Simulation summary

formula & space group & case & functional & remark & result \\
\hline
ordered In0.125Al0.875N & Cm & cerium at the aluminum position (CeAl), an ordered alloy, on the 2a site with 4 N neighbours at a mean 1.91 Å & DD-RSH-CAM & - & shortest Ce–N bond length, q = +1 2.14 angstrom; magnitude of the Ce displacement from its lattice site for defect charge +1 0.05 angstrom; shortest Ce–N bond length, q = 0 2.26 angstrom; magnitude of the Ce displacement from its lattice site for defect charge 0 0.04 angstrom \\
amorphous Ga-Zn-O with Ga:Zn = 2:1 & - & Ga atom (neighbours O at 1.86, 1.88, 1.92, 2.01, 2.12 and 2.17 Å; nearest metal Ga at 2.93 Å; 3.55 Å from the defect) at interstitial H (charge +1; as a hydroxyl; nearest metals Ga at 2.4 Å, Ga at 2.5 Å, Zn at 2.5 Å, Ga at 2.6 Å and Ga at 3.4 Å) & r²SCAN & such values missed their lab check; a learned potential made the glass; includes a lasting rearrangement of the glass & nuclear quadrupole coupling constant C_Q of ⁷¹Ga 28.8 MHz; asymmetry ηQ of the quadrupole coupling tensor 0.62 \\
isolated H adatom on Pd(100) & - & - & PBEsol & not checked against measurements & adatom adsorption energy, E_ads = E(slab+atom) − E(slab) − E(atom) -3.047 eV \\
gaseous Rh(CH2CHCH2)(NH2)2(CO) & - & - & ωB97X-D3(BJ) & a species has a lower, rearranged form & electric dipole magnitude 1.91 D \\